[PBE0-D3(BJ)] gas-phase reaction Fe(CO)4(PEt3) → Fe(CO)4 + PEt3: Fe-P distance to the leaving ligand in the reactant = 2.224 Å, total Wiberg-Mayer bond order to the leaving ligand = 0.49, relaxed force constant of the bond that breaks = 175 N/m, Bader charge on the leaving ligand in the reactant = 0.36 e, electronic dissociation energy to unrelaxed fragments = 311 kJ/mol